Computed values

## H-covered Si(001)-2×1, reaction H* + H* → H2(g) (recombinative desorption) at facing atoms of two dimer rows (Si-H and Si-H), 2.36 nm² cell
RPBE//r²SCAN+rVV10 results
remark: not checked against measurements
reaction energy with products at infinite separation: 2.14 eV
pre-desorption reaction energy (to adsorbed products): 2.18 eV
product desorption energy: -0.04 eV

## amorphous SiO2 slab bearing 4.1 OH per square nanometer of surface, band of the O-H stretch of hydrogen-bonded OH bonded to Si (the 3rd highest in wavenumber of 3 such; one mode per cell) at the reacting site before the step O-H* + SiMe3Cl → O-SiMe3* + HCl, cell area 1.5 nm²
PBEsol results
remark: one small patch, and a learned potential made the glass
⟨d⟩ of the stretching bonds: 0.993 angstrom

## Li4Ba3Sb4 (No. 71), r2SCAN-optimized geometry with lattice parameters a < b < c
r²SCAN + Boltzmann transport with a constant mean free path results
remark: not checked against measurements; without dispersion, so weakly bound layers or chains may lie too far apart; its Fermi surface is small, so slight doping could change this greatly; it has a gap, or nearly one, in some functional, so may be no metal
three-axis average of the transverse orbital MR at a field-mean free path product of 100 T nm: 3.6 %
three-axis average of the transverse orbital MR at a field-mean free path product of 1000 T nm: 180 %
longitudinal orbital MR ratio [ρ(B) − ρ(0)]/ρ(0) at Bℓ = 100 T nm, three-axis mean: 0.24 %
longitudinal orbital MR ratio [ρ(B) − ρ(0)]/ρ(0) at Bℓ = 1000 T nm, three-axis mean: 1.8 %

## amorphous gallium zinc oxide with an atomic Ga:Zn ratio of 5:1, Zn atom (bonded to 4 O at 1.86 to 2.06 Å), defect-free, melt-quenched sample 2
HSE06 on r²SCAN geometries results
remark: such values missed their lab check; a learned potential made the glass
QCC C_Q for Zn-67: 25.1 MHz

## neutral Si–N hydrolysis of Si(NH2)2(OH)-NH2 (Si3N4 cluster model) in water, associative pathway in pure water, 3 extra explicit H2O
ωB97M-V/C-PCM//B3LYP-D4 results
remark: this method missed its lab check; the change with temperature is unreliable; ωB97M-V's Si-N barriers are far below those from measured etch rates
log10 of the reaction rate per bond in 1/s from the Eyring equation for pure water at 80 °C: 1.1
log10 of the reaction rate per bond in 1/s from the Eyring equation for pure water at 160 °C: 1.6

## SiO2 on Si0.75Ge0.25(001) biaxially strained to the Si lattice constant, Si atom (bonded to 4 O at 1.59 to 1.73 Å; 2.4 Å from the defect's centre; 1.5 Å into the amorphous SiO2 from the interface) at interstitial H (charge +1; 1.4 Å into the amorphous SiO2 from the interface) in a stack
HSE06 ΔSCF results
remark: atoms' shifts narrowly missed their lab check; one small model of the interface; the alloy is an ordered stand-in; the frozen core made Si's shifts 12% too large in test molecules
Si 2p core-level shift relative to the same atom in the defect-free structure: 1.34 eV

## freestanding (011)-oriented HfO2 thin film 8 cation layers thick, cut from the ferroelectric orthorhombic Pca2_1 phase, c-axis polarization, per 37 Å² cell: 2 extra F⁻ on the positive side, 2 F in place of O on the negative side
r²SCAN on r²SCAN+rVV10 geometries results
remark: not checked against measurements; includes the effect of the field from its faces' net charge; it may have no barrier to the lower form; only metastable
excess energy normalised to surface area, averaged over both sides, taking the crystal and free HF and H2O at 0 K as zero: 0.773 J m⁻²
E_rel w.r.t. bulk monoclinic P21/c, HF(g) and H2O(g) at 0 K: 285.6 meV per cation

## pre-reaction complex of the gas-phase ligand exchange ScBr3 + AlH(CH3)2 → ScHBr2 + Al(CH3)2Br, spin-zero state
ωB97M-V//ωB97X-D3(BJ) results
remark: not checked against measurements
ΔH_298 with respect to the isolated reactants: -135.0 kJ/mol

## Hf0.5Zr0.5O2 in the polar orthorhombic Pca2_1 structure with Gd replacing 6.25% and Si replacing 3.12% of the cations, charge-balanced by vacancies on 1.56% of the O sites, stress-free, single Zr15Hf14Gd2SiO63 special quasirandom structure, lowest-barrier path found without constraints for polarization reversal in 32 formula units
HSE06 on r²SCAN+rVV10 geometries results
remark: not checked against measurements
ferroelectric switching barrier: 22.5 meV per formula unit

## O-site vacancy in a low-density amorphous InGaZnO4 model (5.53 g/cm³), sample #5, 168 atoms
r²SCAN + transition-state theory results
remark: a learned potential made the glass; not checked against measurements; corrected for the glass's own relaxation
log10 of the defect diffusion coefficient in cm²/s for charge state +2 at 100 °C: -20.1
log10 of the defect diffusion coefficient in cm²/s for charge state +2 at 200 °C: -16.2
log10 of the defect diffusion coefficient in cm²/s for charge state +2 at 300 °C: -13.6
log10 of the defect diffusion coefficient in cm²/s for charge state +2 at 400 °C: -11.8

## otherwise hydrogen-saturated 2×1 germanium (001) surface, band of the rock of SiH3 bonded to Ge (4 modes per cell) at the reacting site after the step Si2H6(g) → SiH3* + SiH3* (at the two atoms of one dimer (bare Ge and bare Ge)), cell area 2.6 nm²
rev-vdW-DF2 results
remark: not checked against measurements; the product may have lower forms
integrated IR absorption intensity per cell, polarised along the surface normal: 0.9 km/mol

## bare Ru(0001), reaction Ru(chd)(CO)3 → C9H7O3Ru* + H* (by C-H scission; Ru(chd)(CO)3 = tricarbonyl(1,3-cyclohexadiene)ruthenium) at a full inhibitor layer of 3-hexyne (bound by hexyne → C6H9* + ½ H2; 3.2 per nm²), less one molecule per cell,, 1.57 nm² cell, gas at 10 Pa
transition-state theory on optB88-vdW//r²SCAN+rVV10 results
remark: not checked against measurements; a product has no bond to the surface, and might desorb; assumes that the H is carried off; with estimated vibrations
log10 of the site-normalized net reaction rate in s⁻¹ at 150 °C, with competing channels neglected: -12.0
log10 of the site-normalized net reaction rate in s⁻¹ at 250 °C, with competing channels neglected: -10.5
log10 of the site-normalized net reaction rate in s⁻¹ at 350 °C, with competing channels neglected: -9.4

## substitutional Cl at a lattice site 4.5 Å below the stepped Rh(211) surface
BEEF-vdW on rescaled rev-vdW-DF2 geometries results
remark: the same calculation in rev-vdW-DF2 missed its lab check on pure metals
substitution energy ΔE_sub (Cl source: HCl gas minus 0.5 H2, Rh sink: solid Rh): 3.53 eV

## the gas-phase dissociation SiN⁻ → Si⁻ + N, parent molecule: silicon mononitride
ωB97M-V//ωB97X-D3(BJ) results
remark: not checked against measurements; unsure, as CCSD(T) disagrees
ΔE of dissociation at 0 K: 6.10 eV

## surface reaction cyclo[C(CH2CH3)(SiCl2)CHCHCHCH](ads) → cyclo[C(CH2CH3)(SiCl)CHCHCHCH](ads) + Cl(ads) on NiSi(111) with mixed Ni/Si termination
RPBE//rev-vdW-DF2 results
remark: not checked against measurements; the surface itself rearranges
reaction energy with each species adsorbed separately: -0.59 eV

## bare Si(100), with buckled dimers (p(2×2)) versus amorphous Si2N2O with 1.7 NH2, 3.4 OH and 3.4 NH per nm², initial uptake of SiH4 with no inhibitor, at 10 Pa precursor
transition-state theory on r²SCAN+rVV10 (no better than guessing on published processes) results
remark: this method missed its lab check on sticking probabilities; first steps on ideal surfaces, not a film's selectivity; one patch of a glass that a learned potential made; the slab has a lower form; this approach missed its lab check on selectivity
log10 S at 400 °C (S being the uptake rate on bare Si divided by that on Si2N2O): 9.1
log10 S at 500 °C (S being the uptake rate on bare Si divided by that on Si2N2O): 7.8
log10 S at 600 °C (S being the uptake rate on bare Si divided by that on Si2N2O): 6.1

## MnCl2(10-14), reaction Mn(TMEDA)* + 2 Cl* → Mn vacancy + MnCl2(TMEDA)(g) (TMEDA = tetramethylethylenediamine) at a top Mn atom (originally bonded to 5 Cl), 1.58 nm² surface cell
ωB97M-V//r²SCAN+rVV10 results
remark: not checked against measurements
energy cost of releasing the etch product from the surface into the gas phase: 2.73 eV

## otherwise hydrogen-terminated GaN(0001) surface with one substitutional silicon atom on the nearest same-sublattice top-layer site not bonded to the reaction site, reaction CH3* + H* → CH4(g) (recombinative desorption) at two neighbouring top atoms (Ga-CH3 and Ga-H), 0.75 ML H coverage, 1.05 nm² surface cell
HSE06-D3(BJ)//r²SCAN+rVV10 results
remark: not checked against measurements; includes a rearrangement after desorption; its electronic state is in doubt
product desorption energy: -0.15 eV

## AlP (No. 216), hexagonal stacking inclusion, four layers thick, on (111), both interfaces combined, period 51 Å
HSE06 on r²SCAN geometries results
remark: not checked against measurements; a shift away from the gap comes only from the repetition
theoretical narrowing of the energy gap Eg: 0.018 eV
VBM shift relative to the perfect crystal: 0.061 eV
conduction band offset relative to the perfect crystal (positive upward): 0.043 eV

## gas-phase reaction [TaF5]2 → 2 TaF5
PBE0-D3(BJ) results
remark: not checked against measurements
ΔH_diss(298 K): 86.3 kJ/mol
reaction entropy at 298 K and 1 bar: 176 J/(mol K)

## Mo interstitial within a freestanding 2H-WSe2 monolayer
HSE06 results
remark: the same atoms are lower as another defect; not checked against measurements
binding energy of the free neutral atom to the sheet (positive if bound): 0.13 eV

## the gas-phase silylation InCp + SiH4 → In(SiH3) + CpH
r²SCAN-D4//ωB97X-D3(BJ) results
remark: not checked against measurements
298 K reaction enthalpy: 159.5 kJ/mol

## clean Mo(110), (cyclopentadienyl)trimethoxohafnium adsorbed, 1.12 nm² supercell
transition-state theory on rev-vdW-DF2//r²SCAN+rVV10 results
remark: this method missed its lab check on desorption
activation energy for molecular desorption from the Arrhenius equation at 250 °C: 2.83 eV
log10 of the rate coefficient for molecular desorption in s⁻¹ at 150 °C: -10.6
log10 of the rate coefficient for molecular desorption in s⁻¹ at 250 °C: -4.2
log10 of the rate coefficient for molecular desorption in s⁻¹ at 350 °C: 0.2
log10 of the rate coefficient for molecular desorption in s⁻¹ at 450 °C: 3.3

## Sc-terminated ScSi(010) with one Si atom 2.1 Å below the surface replaced by F, axes c < a < b, F relaxes off the site
rev-vdW-DF2 results
remark: this method missed its lab check on pure metals
substitution energy ΔE_sub (F source: HF gas minus 0.5 H2, Si sink: solid Si): 0.16 eV
energy of the impurity at this site relative to the same kind of site 5.4 Å deep (negative means more stable here): -0.16 eV

## amorphous 4:2:3 indium-gallium-zinc oxide, O atom (neighbours Zn at 1.80 Å (which has 3 O), In at 2.07 Å (6 O), In at 2.14 Å (6 O)), defect-free, melt-quenched sample 1
HSE06 ΔSCF on r²SCAN geometries results
remark: not checked against measurements; a learned potential made the glass
O 1s core-level binding energy shift relative to the O average in the defect-free film: 0.16 eV

## amorphous Al2O3 surface bearing 7.2 OH groups per nm², reaction O-H* + Mo(cht)(CO)3 → O-Mo(CO)3(cht·H)* (Mo(cht)(CO)3 = tricarbonyl(cycloheptatriene)molybdenum), 1.11 nm² supercell
optB88-vdW//r²SCAN+rVV10 results
remark: not checked against measurements; includes a surface proton's move; one patch of a glass that a learned potential made; the slab has a lower form
reaction energy from the separated reactants to the adsorbed products, with the surface annealed: -0.59 eV

## 4H-SiC, La_C defect, substitutional 2b site bonded to 4 Si, mean bond length at the site 1.88 Å, chemical-potential limit that minimises the formation energy, μ_La − μ_La(elemental) = -1.03 eV, μ_C − μ_C(elemental) = -0.01 eV
r²SCAN with HSE06 band edges results
remark: not converged with the cell's size; the defect may not keep this charge in a larger cell; an unsure finite-size correction; not checked against measurements
defect formation energy ΔHD,q (q = +6, EF = EV): 8.05 eV

## an O vacancy near the interface of SiO2 on the polar faces of GaN, 2.7 Å into the amorphous SiO2 from interface 2, the N face, (000-1), of GaN against SiO2, at a site bonded to 2 Si
TASK results
remark: one site in one model; not converged with the cell's size; the same calculation in HSE06 missed its lab check
energy of the +2/0 transition level relative to the valence-band edge of GaN: 2.80 eV

## Ca-Si co-doped wurtzite GaN with 12.5% Ca and 12.5% Si on the cation sites, fully relaxed Ga36Ca6Si6N48 supercell, one special quasi-random structure
PBEsol results
remark: not checked against measurements
squared thickness-mode coupling factor k_t²: 2.2 %

## *TiI4 + *SiH3 → *TiI3 + *SiH3I on Si-terminated C54-type TiSi2(111)
RPBE//rev-vdW-DF2 results
activation barrier from reactants adsorbed at infinite separation: 0.63 eV

## amorphous gallium zinc oxide with an atomic Ga:Zn ratio of 1:2, Zn atom (bonded to 5 O; 2.71 Å from the defect) at interstitial H (charge -1; as a hydroxyl; nearest metals Zn at 2.4 Å, Ga at 2.4 Å, Zn at 2.4 Å, Zn at 2.7 Å and Zn at 2.7 Å)
r2SCAN results
remark: not checked against measurements; a learned potential made the glass; metals trap two of the electrons, and in HSE06 such forms are almost never as stable as charge +1; without the cell's charged background, about 0.2 eV higher per unit of positive charge; with the core hole its sign may differ
ΔEB(Zn 1s, initial state) with respect to the pristine-film Zn average: -0.10 eV
initial-state Zn 1s core-level binding energy shift relative to the same atom in the defect-free structure: -0.10 eV

## BaPtSi3 (I4mm), r2SCAN structure
LAK results
specific Sharvin conductance, (001) plane: 0.342 ×10¹⁵ S/m²
specific Sharvin conductance, (100) plane: 0.484 ×10¹⁵ S/m²
specific Sharvin conductance, (110) plane: 0.480 ×10¹⁵ S/m²
specific Sharvin conductance, (101) plane: 0.472 ×10¹⁵ S/m²
specific Sharvin conductance, (111) plane: 0.472 ×10¹⁵ S/m²